Computed values

At the HSE06 level, Zr₅Sn₂C₃ (space group No. 166) shows a density of states within about 0.2 eV of the Fermi level of 0.235 states/eV per atom.

According to SCAN, CeIrCoSi₂ (space group No. 119) has a density of states within about 0.2 eV of the Fermi level of 1.008 states/eV per atom.

At the optPBE-vdW level, ZrMoSe₄ (space group No. 10) shows a density of states within about 0.2 eV of the Fermi level of 0.658 states/eV per atom.

According to BEEF-vdW, TiCuGa₂ (space group No. 63) (using the ScCuGa₂ cell parameters) has a density of states within about 0.2 eV of the Fermi level of 0.732 states/eV per atom.

At the SCAN level, Sc₃TiO (space group No. 221) (remark: not the ground state) shows a density of states within about 0.2 eV of the Fermi level of 0.836 states/eV per atom and a spin polarisation near the Fermi level of -36.02 %.

At the r2SCAN level, Ti₃CoIr₂Si₃ (space group No. 156) (using the Ti₃CoNi₂Si₃ cell parameters) shows a density of states within about 0.2 eV of the Fermi level of 0.709 states/eV per atom.

At the LDA level, Sc₃CoGa₃Ge₂ (space group No. 189) shows a density of states within about 0.2 eV of the Fermi level of 0.305 states/eV per atom.

At the HSE06 level, Mg₇Ga (space group No. 187) shows a density of states within about 0.2 eV of the Fermi level of 0.296 states/eV per atom.

According to PBEsol, AsCu3 (space group Pm-3m) has a density of states within about 0.2 eV of the Fermi level of 0.289 states/eV per atom.

According to BLYP, MnGa₂Al₆ (space group No. 189) (uniaxially strained by +2% along [0001]) (remark: doubtful) has a density of states within about 0.2 eV of the Fermi level of 0.353 states/eV per atom.

According to HSE12s, Ti2PdSb3 (space group P-4m2) has a density of states within about 0.2 eV of the Fermi level of 0.428 states/eV per atom.

According to MS-B86bl, Hf2ZrO (space group Cc) has a density of states within about 0.2 eV of the Fermi level of 0.329 states/eV per atom.